Q: What does DD-RSH-CAM give for interstitial Cr in B-Ta2O5 (space group C2/c) (remark: a lower state may be missing; a further charge may be stable; this method missed its lab check)?
A: The most positive stable charge is 5 e and the minimum stable charge q_min is 0.00 e.

Q: What does DD-RSH-CAM give for Crᵢ in ZnSe (remark: a lower state may be missing; a further charge may be stable; this method missed its lab check)?
A: The most positive stable charge is 2 e and the minimum stable charge q_min is 0.00 e.

Q: What does DD-RSH-CAM give for Mo on As's site in As2Se3 (space group C2/m) (on the 4i site with 6 Se neighbours at a mean 2.68 Å) (remark: a further charge may be stable; this method missed its lab check)?
A: The most positive stable charge is 1 e and the minimum stable charge q_min is 0.00 e.

Q: What does DD-RSH-CAM give for Cr_Ga in GaN (remark: this method missed its lab check)?
A: The most positive stable charge is 1 e and the minimum stable charge q_min is -1 e.

Task: estimate the HSE06 result for C_Sb in GaSb (remark: not checked against measurements).
Answer: most positive stable charge 0.00 e and minimum stable charge q_min -1 e

Q: What does r2SCAN with HSE06 band edges give for Mgᵢ in diamond (C) (remark: the carriers may be the host's own; a lower state may be missing; a further charge may be stable)?
A: The most positive stable charge is 2 e and the minimum stable charge q_min is 0.00 e.

Task: estimate the HSE06 result for Ge_Ba in rhombohedral TiBaO₃ (remark: a further charge may be stable).
Answer: most positive stable charge 2 e and minimum stable charge q_min 0.00 e

Q: What does HSE06 give for Zn on B's site in Al7BN8 (space group Cm) (an ordered alloy) (remark: a further charge may be stable; not checked against measurements)?
A: The most positive stable charge is 0.00 e and the minimum stable charge q_min is -1 e.